Computed values

We ran r2SCAN on rhombohedral InScO$_2$ in R$\bar{3}$m, no. 166 and found that its modulus of elasticity in shear is 70 GPa and its Young's modulus is 178 GPa.
When tetragonal Zn$_4$NiBa$_4$Cs$_2$Si$_{29}$ in I$\bar{4}$, no. 82 is calculated with r2SCAN, the modulus of elasticity in shear is 52 GPa and the Young's modulus is 127 GPa.
When trigonal arsenic monoxide in P3m1, no. 156 is calculated with r²SCAN+rVV10, the modulus of elasticity in shear is 3 GPa and the Young's modulus is 8 GPa.
We ran r2SCAN on orthorhombic gallium orthoarsenate in C222$_1$, no. 20 and found that its modulus of elasticity in shear is 21 GPa and its Young's modulus is 46 GPa.